Computed values

AlLa$_3$S$_7$V (space group P6$_3$, #173), neutral Al-on-La antisite, periodic cell with 24 atoms by PBEsol (remark: not the ground state; doubtful: the moment doesn't fit the electron count, so bands are partly filled on this k-mesh) => average DOS within approximately ±0.4 eV of the Fermi level 0.193 states/eV per atom, spin polarization around the Fermi energy -27.34 %, net spin magnetic moment per cell 4.362 μB, largest on-site spin moment 1.631 μB
CoGaGe (space group Pnma) by PBEsol => average DOS within approximately ±0.4 eV of the Fermi level 0.588 states/eV per atom, arithmetic mean of the Voigt and Reuss shear moduli 57.05 GPa, modulus of elasticity (Hill average) 147.4 GPa, ν$_H$ 0.292
CaI$_6$Th (space group C2/m, #12), free-standing 2D crystal, 3-layer stack by HSE06+D3(BJ) => calculated lowest direct bandgap 3.680 eV
AsGa$_3$In$_2$Sb$_4$ (space group Cm, #8), neutral Ga-on-In antisite (next to 3 As and 1 Sb), 30-atom cell, chemical potentials of the pure elements by PBEsol => formation enthalpy -0.01 eV
Pt$_2$Ta$_5$Ti (space group P$\bar{4}$m2, #115) by LDA => calculated VBM–CBM gap 0.00 eV
Al$_5$CuNi$_2$Ti$_2$ (space group P4/mbm, #127), (1 0 0) surface, 4.3 Å slab by EAM (force field) => surface formation energy 1.27 J m⁻²
Zr2Co2Al (space group P4/mbm), neutral O interstitial, 30-atom cell by HSEsol => average DOS within approximately ±0.4 eV of the Fermi level 0.571 states/eV per atom
GeS$_3$Sn (space group P2$_1$/c, #14), free-standing 2D crystal, 1 monolayer by LDA => VBM depth below vacuum 5.52 eV